According to HSE06//r2SCAN+rVV10, HCl-adsorbed Ge(100) (θ = 0.8 HCl/nm², clean starting surface: p(2×2), buckled dimers) (simulation cell with a 1.28 nm² cross-section parallel to the surface) (remark: r2SCAN+rVV10 missed its lab check on level shifts) has an E_VBM − E_vac for the upper half of the slab of -5.37 eV and an E_LUMO − E_vac for the upper half of the slab of -4.54 eV.